First-principles data

formula, space group, method, net magnetic moment per magnetic atom with unconstrained spin directions [μB]
Li2MoTcO6, R3, r2SCAN+U, 0.00
Tl4Os3TaO12, C2, r2SCAN+rVV10, 0.00
trigonal KBiIrO6, P312, r2SCAN meta-GGA, 0.00
YCu3AlTc3O12, R-3, r2SCAN+U, 0.41
Cu3CdO4, Pm-3n, r2SCAN+U, 0.00
TiV2O4, Fd-3m, r2SCAN+U, 0.00
monoclinic Cu3O2(BO3), P21/c, r2SCAN+U, 0.00
monoclinic Mg10MnBi6Te2, Pm, r2SCAN+rVV10, 0.00
Bi2Tc2O7, Ima2, r2SCAN meta-GGA, 0.00
MgNiFeRuO6, R3, r2SCAN meta-GGA, 0.00